Simulation summary

- perovskite BaSnO3, (111) film at +2% biaxial strain, space group R-3m, pseudocubic axes a ≤ b ≤ c: PBEsol on r2SCAN+rVV10 geometries (remark: this method missed its lab check; functionals give different space groups) optical dielectric constant along the a axis 5.21, ε∞ along b 5.21, high-frequency dielectric constant along c 5.32
- clean (110) surface of RuAl, surface Ru atom (bonded to 6 Al and 4 Ru, and to O and C of the adsorbate; 0.1 Å above the adsorbate-free surface's top heavy atom; one of 2 alike) beside reacted tricarbonyl(2,3-dimethylbutadiene)ruthenium (split into C8H10O2Ru (on Al and Ru) and CO (on Ru)), coverage 1.00 per nm²: RPBE ΔSCF on r2SCAN+rVV10 geometries (remark: its lab check passed, but had no case like this; its calibration, in a metal, may not carry over; other products may be lower) Ru 3d5/2 core-level binding energy relative to EF (calibrated against one experimental peak) 278.90 eV